Within r2SCAN+rVV10, a freestanding (100)-oriented tetragonal Hf₀.₅Zr₀.₅O₂ (P42/nmc) thin film with a thickness of 8 cation layers (hkl for a 3.6 × 3.6 × 5.2 Å cell, Hf/Zr planes alternating, 1 × (O → NH) per face per 37 Å²) (remark: not checked against measurements; it may have no barrier to the lower form; only metastable) is found to have an average bond length of nitrogen bonded to 4 cations within the film of 2.15 Å and a mean q_Bader of N (4 cation neighbours, interior of the film) of -1.63 e.